Ti4CuC2S (P-6m2, no. 187) was studied in r2SCAN meta-GGA, where its mean Bader basin volume V_Bader of Ti equals 9.2 Å³, its mean Bader basin volume V_Bader of Cu equals 20.1 Å³, its mean Bader basin volume V_Bader of C equals 13.3 Å³ and its mean Bader basin volume V_Bader of S equals 18.2 Å³.
Within r2SCAN meta-GGA, Y3MgRuIr2Zn2 (Amm2, no. 38) is found to have a mean Bader basin volume V_Bader of Y of 15.0 Å³, a mean Bader basin volume V_Bader of Mg of 6.6 Å³, a mean Bader basin volume V_Bader of Ru of 27.7 Å³, a mean Bader basin volume V_Bader of Ir of 30.6 Å³ and a mean Bader basin volume V_Bader of Zn of 16.6 Å³.
Within r2SCAN+rVV10, C5H5N5 (P2_1/c, no. 14) is found to have a mean Bader basin volume V_Bader of C of 9.3 Å³, a mean Bader basin volume V_Bader of H of 5.4 Å³ and a mean Bader basin volume V_Bader of N of 13.3 Å³.
Within r2SCAN meta-GGA, Ba3Pa2As2O5 (I4/mmm, no. 139) is found to have a mean Bader basin volume V_Bader of Ba of 27.0 Å³, a mean Bader basin volume V_Bader of Pa of 17.6 Å³, a mean Bader basin volume V_Bader of As of 38.4 Å³ and a mean Bader basin volume V_Bader of O of 16.0 Å³.
Within r2SCAN+rVV10, Na4LiCe3Se8 (R-3m) is found to have a mean Bader basin volume V_Bader of Na of 9.6 Å³, a mean Bader basin volume V_Bader of Li of 4.3 Å³, a mean Bader basin volume V_Bader of Ce of 19.8 Å³ and a mean Bader basin volume V_Bader of Se of 38.7 Å³.
Within r2SCAN meta-GGA, BaRh3B2 (P6/mmm, no. 191) is found to have a mean Bader basin volume V_Bader of Ba of 19.7 Å³, a mean Bader basin volume V_Bader of Rh of 16.1 Å³ and a mean Bader basin volume V_Bader of B of 8.2 Å³.
Within r2SCAN meta-GGA, K2CaHgF6 (P21/c) is found to have a mean Bader basin volume V_Bader of K of 19.5 Å³, a mean Bader basin volume V_Bader of Ca of 11.5 Å³, a mean Bader basin volume V_Bader of Hg of 18.2 Å³ and a mean Bader basin volume V_Bader of F of 16.7 Å³.
Zr2VAlN (P4/mmm) was studied in r2SCAN meta-GGA, where its mean Bader basin volume V_Bader of Zr equals 15.6 Å³, its mean Bader basin volume V_Bader of V equals 14.1 Å³, its mean Bader basin volume V_Bader of Al equals 22.5 Å³ and its mean Bader basin volume V_Bader of N equals 11.3 Å³.
Pd2Ag3Au4 (C2/m, no. 12) was studied in r2SCAN meta-GGA, where its mean Bader basin volume V_Bader of Pd equals 16.0 Å³, its mean Bader basin volume V_Bader of Ag equals 15.3 Å³ and its mean Bader basin volume V_Bader of Au equals 18.3 Å³.
Ca2IrB10 (Pbam, no. 55) was studied in r2SCAN meta-GGA, where its mean Bader basin volume V_Bader of Ca equals 12.4 Å³, its mean Bader basin volume V_Bader of Ir equals 19.1 Å³ and its mean Bader basin volume V_Bader of B equals 9.3 Å³.
Ba8PdAgAu2 (P2/m, no. 10) was studied in r2SCAN meta-GGA, where its mean Bader basin volume V_Bader of Ba equals 45.4 Å³, its mean Bader basin volume V_Bader of Pd equals 50.2 Å³, its mean Bader basin volume V_Bader of Ag equals 57.5 Å³ and its mean Bader basin volume V_Bader of Au equals 57.1 Å³.
Within r2SCAN+rVV10, Cr4TiTe8 (P-3m1, no. 164) is found to have a mean Bader basin volume V_Bader of Cr of 12.2 Å³, a mean Bader basin volume V_Bader of Ti of 11.0 Å³ and a mean Bader basin volume V_Bader of Te of 33.8 Å³.
Within r2SCAN meta-GGA, Ti2MoNi (P4/mmm, no. 123) is found to have a mean Bader basin volume V_Bader of Ti of 10.2 Å³, a mean Bader basin volume V_Bader of Mo of 20.1 Å³ and a mean Bader basin volume V_Bader of Ni of 17.3 Å³.
Within r2SCAN meta-GGA, Sc3MgC (Pmmm, no. 47) is found to have a mean Bader basin volume V_Bader of Sc of 15.9 Å³, a mean Bader basin volume V_Bader of Mg of 33.2 Å³ and a mean Bader basin volume V_Bader of C of 19.5 Å³.
Within r2SCAN+rVV10, LiGa(NH2)4 (P21/c) is found to have a mean Bader basin volume V_Bader of Li of 3.3 Å³, a mean Bader basin volume V_Bader of Ga of 10.1 Å³, a mean Bader basin volume V_Bader of N of 17.5 Å³ and a mean Bader basin volume V_Bader of H of 4.1 Å³.
Mn5Ga2Si (I4/mmm, no. 139) was studied in r2SCAN meta-GGA, where its mean Bader basin volume V_Bader of Mn equals 11.7 Å³, its mean Bader basin volume V_Bader of Ga equals 14.3 Å³ and its mean Bader basin volume V_Bader of Si equals 15.2 Å³.
BaCa2Al2Ge2 (Immm, no. 71) was studied in r2SCAN meta-GGA, where its mean Bader basin volume V_Bader of Ba equals 27.8 Å³, its mean Bader basin volume V_Bader of Ca equals 16.4 Å³, its mean Bader basin volume V_Bader of Al equals 20.7 Å³ and its mean Bader basin volume V_Bader of Ge equals 44.3 Å³.
ThPaSbN2 (I4mm, no. 107) was studied in r2SCAN meta-GGA, where its mean Bader basin volume V_Bader of Th equals 20.4 Å³, its mean Bader basin volume V_Bader of Pa equals 18.9 Å³, its mean Bader basin volume V_Bader of Sb equals 36.6 Å³ and its mean Bader basin volume V_Bader of N equals 12.7 Å³.
Within r2SCAN meta-GGA, IrPdGe2 (Pmn2_1, no. 31) is found to have a mean Bader basin volume V_Bader of Ir of 19.2 Å³, a mean Bader basin volume V_Bader of Pd of 16.3 Å³ and a mean Bader basin volume V_Bader of Ge of 13.8 Å³.
Within r2SCAN meta-GGA, YCu2B2C (I4/mmm, no. 139) is found to have a mean Bader basin volume V_Bader of Y of 13.5 Å³, a mean Bader basin volume V_Bader of Cu of 12.4 Å³, a mean Bader basin volume V_Bader of B of 7.6 Å³ and a mean Bader basin volume V_Bader of C of 14.9 Å³.
InTeS2 (R-3m) was studied in r2SCAN+rVV10, where its mean Bader basin volume V_Bader of In equals 14.9 Å³, its mean Bader basin volume V_Bader of Te equals 34.1 Å³ and its mean Bader basin volume V_Bader of S equals 25.8 Å³.
ordered Zr0.5Ti0.5GeSb (P4mm, no. 99) was studied in r2SCAN meta-GGA, where its mean Bader basin volume V_Bader of Zr equals 14.8 Å³, its mean Bader basin volume V_Bader of Ti equals 11.1 Å³, its mean Bader basin volume V_Bader of Ge equals 19.9 Å³ and its mean Bader basin volume V_Bader of Sb equals 27.1 Å³.
Within r2SCAN+rVV10, C9H14Br5Cu2N (P-1, no. 2) is found to have a mean Bader basin volume V_Bader of N of 7.5 Å³, a mean Bader basin volume V_Bader of H of 6.2 Å³, a mean Bader basin volume V_Bader of Cu of 12.4 Å³, a mean Bader basin volume V_Bader of C of 10.7 Å³ and a mean Bader basin volume V_Bader of Br of 34.4 Å³.
Within r2SCAN+rVV10, Sr4LaY3Te8 (R-3m, no. 166) is found to have a mean Bader basin volume V_Bader of Sr of 20.2 Å³, a mean Bader basin volume V_Bader of La of 24.3 Å³, a mean Bader basin volume V_Bader of Y of 17.8 Å³ and a mean Bader basin volume V_Bader of Te of 46.2 Å³.